Computed values

crystal	case	functional	remark	result
Si(100)(2×1) with two Cl atoms per dimer (one on each Si)	etch step Cl2(g) → Cl (on the site's neighbour Si) + Cl (on the site's own Si), with the surface's Si-Si (the named bond) parted (the first reaction of Cl2 near the Si-Si dimer bond of (*O)(*Si)(*SiCl)SiCl; O inserted in one of its back bonds), 1.18 nm² slab model	r²SCAN+rVV10	this method missed its lab check on barriers; another bond may react more easily	E(TS) − E(adsorbed reactants) 0.58 eV; ΔE‡ measured from the separated reactants 0.37 eV; backward barrier 2.74 eV; overall activation barrier ΔE‡ (largest uphill difference between any state and a subsequent one) 0.58 eV
H-terminated 4H-SiC(0001) (one H per surface Si atom)	etch step (*C)3SiH + H2O(g) → (*C)3Si(OH) + H2(g) (H2O replacing H), 0.98 nm² slab model	HSE06-D3(BJ)//r²SCAN+rVV10	r2SCAN+rVV10 missed its lab check on barriers; on the hexagonally stacked one of this polytype's two terraces	E(TS) − E(adsorbed reactants) 1.66 eV; ΔE‡ measured from the separated reactants 1.54 eV; backward barrier from the surface-bound products 2.41 eV
hydrogen-passivated silicon (001) surface with 2×1 periodicity	reaction SiH2(g) + H* → SiH3* (insertion in a surface bond) at a surface Ge atom next to Ge, lateral cell area of 2.36 nm²	r²SCAN+rVV10	not checked against measurements; no saddle was found	activation barrier relative to the start of the reaction pathway 0.00 eV
α-cristobalite SiO2(101) with 4.9 Q3 silanols (single Si-OH) per nm²	reaction O-H* + P(NMe2)3 → O-P(NMe2)2* + HNMe2 (first ligand exchange), lateral cell area of 1.63 nm²	rev-vdW-DF2//r²SCAN+rVV10	r2SCAN+rVV10 missed its lab check on barriers	surface reaction barrier from the adsorbed reactant, E_act 0.99 eV; apparent barrier referenced to separated reactants 0.12 eV; reverse activation energy from an intermediate 1.19 eV; overall kinetic barrier for reaction and desorption (largest cumulative climb between any state and a later one) 0.99 eV
Si28B24N54C8H10 model of amorphous SiBCN with 8 at.% hydrogen	reaction Si-C + HBr → Si-Br + H-C of one molecule with one Si-C bond, at the bond with the lowest TS energy found	r²SCAN on r²SCAN+rVV10 geometries	barely checked against measurements; the glass is a bond-switching model; this glass's gap and easiest reactions may be those of defects; probably about 0.2 eV too low, to judge by coupled cluster on molecules; the molecule may have easier ways to react	activation energy relative to the molecule's lowest-energy state next to the bond 1.59 eV
(100) HfF4 with one additional HfF4 unit	ligand transfer F* + TiCl4 → Cl* + TiFCl3, which hands Cl to the added Hf atom (originally bonded to 6 F), A = 1.52 nm² per surface cell	HSE06-D3(BJ)//r²SCAN+rVV10	r2SCAN+rVV10 missed its lab check on barriers; a higher saddle may lie on the way	forward activation barrier starting from the adsorbed reactant 0.07 eV; energy of the TS referenced to the separated reactants -0.97 eV; backward barrier from the adsorbed product state 0.08 eV; overall barrier height with desorption, max(E_j − E_i) for state j after state i 1.09 eV
amorphous HfO2 with 6.7 F per nm²	ligand transfer F* + Si(CH3)3(NMe2) → NMe2* + SiF(CH3)3, which hands NMe2 to a top Hf atom (originally bonded to 5 F and 1 O), 1.19 nm² cell	rev-vdW-DF2//r²SCAN+rVV10	r2SCAN+rVV10 missed its lab check on barriers; one patch of a glass that a learned potential made; the surface is metastable, as it has a lower form	forward activation barrier starting from the adsorbed reactant 1.23 eV; energy of the TS referenced to the separated reactants 0.25 eV; backward barrier from the adsorbed product state 0.54 eV; overall barrier height with desorption, max(E_j − E_i) for state j after state i 1.23 eV
beta-Si3N4 (0001) with 6.0 OH and 6.0 NH groups per nm²	reaction O-H* + HfCp2Cl2 → O-Hf(C5H5)2Cl* + HCl (HfCp2Cl2 = dichlorobis(cyclopentadienyl)hafnium), slab cell with a surface area of 1.50 nm²	optB88-vdW//r²SCAN+rVV10	r2SCAN+rVV10 missed its lab check on barriers; the saddle may be that of another motion; the slab has a lower form	E_TS − E_IS, with the adsorbed state as initial state (IS) 0.79 eV; transition-state energy referenced to the reactants at infinite separation -0.10 eV